Simulation summary

LiGeTaO5 (space group P21/c), at 300 K
functional: r2SCAN meta-GGA
phonon frequency at which cumulative κ_lat reaches 50% of the total: 63 cm⁻¹
phonon frequency at which cumulative κ_lat reaches 90% of the total: 157 cm⁻¹

lanthanum niobate (space group P2/c, #13), at 300 kelvin
functional: r2SCAN meta-GGA
phonon frequency at which cumulative κ_lat reaches 50% of the total: 68 cm⁻¹
phonon frequency at which cumulative κ_lat reaches 90% of the total: 305 cm⁻¹

Al2Te2Se (space group Imm2), at 600 K
functional: r2SCAN+rVV10
phonon frequency at which cumulative κ_lat reaches 50% of the total: 41 cm⁻¹
phonon frequency at which cumulative κ_lat reaches 90% of the total: 94 cm⁻¹

CoCuGeS4 (space group Imma, #74), at 300 kelvin
functional: r2SCAN meta-GGA
phonon frequency at which cumulative κ_lat reaches 50% of the total: 56 cm⁻¹
phonon frequency at which cumulative κ_lat reaches 90% of the total: 142 cm⁻¹